Crystal & System & Theory & Remark & Core-level Hf 4f7/2 binding energy (from the vacuum level of the adsorbate-free surface, calibrated to one measured line) [eV] \\
\hline
aminated (001) surface of monoclinic HfO2 with 3.8 bridging NH2 and 3.8 bridging OH groups per nm² & surface Hf atom (bonded to 6 O, and to F of the adsorbate; 1.6 Å below the adsorbate-free surface's top heavy atom) beside reacted WF6 (split into F5H2NW (with NH2 from the slab, on Hf and O) and F (on Hf)), surface coverage 0.95 nm⁻² & PBEsol ΔSCF on r2SCAN+rVV10 geometries & its lab check passed, but had no case like this; the surface is metastable, as it has a lower form; its calibration, in a metal, may not carry over; other products may be lower; less sure for a transition metal in a compound & 20.82 \\